| Compound | Symmetry | System | Functional | Remark | Result |
|---|---|---|---|---|---|
| Ir4In3Sn3 | P2/m, No. 10 | - | PET-OMat-S (machine-learned potential) | - | ΔH_f -0.17 eV atom⁻¹ |
| Ca2RhPt3 | R-3m, No. 166 | neutral H interstitial, 24-atom cell, μ_i = μ_i(pure element) | HSE06 hybrid DFT | doubtful: it includes the strain energy of another functional's geometry | E_f 0.27 eV |
| MgYSn2 | I-42m | neutral Y-on-Mg antisite, 32-atom cell | TM | - | density of electronic states g(E) within roughly 0.4 eV on either side of the Fermi level 0.321 states/eV per atom |
| CsSmS2 | P63/mmc, No. 194 | Se substitutional on S, with 25% selenium | DFT-LDA | - | density of electronic states g(E) within roughly 0.4 eV on either side of the Fermi level 1.252 states/eV per atom; spin polarization near the Fermi level 79.32 %; net spin magnetic moment per cell 10.01 μB; largest atomic spin magnetic moment 5.628 μB |
| Ga2AlPAs2 | Cm, No. 8 | - | DFT (PBEsol) | doubtful: it relaxed to a cell whose proportions differ from the given one's by over 8% | calculated max. energy gap near E_F 1.273 eV; calculated energy gap between occupied and unoccupied states 1.273 eV |
| MnBr2 (manganous bromide) | P63mc, No. 186 | sheet, layer count 1 | EV93 | - | E_vac − E_CBM 3.77 eV |
| La6TaO12 | R-3, No. 148 | neutral vacancy on the O sublattice (next to 1 Ta), 38-atom cell, μ_i = μ_i(pure element) | DFT (PBEsol) | - | E_f 0.09 eV |
| AgAuS2 | C2/m, No. 12 | (010) surface plane, 5.4-Å-thick slab | HISS | - | density of electronic states g(E) within roughly 0.2 eV on either side of the Fermi level 0.548 states/eV per atom |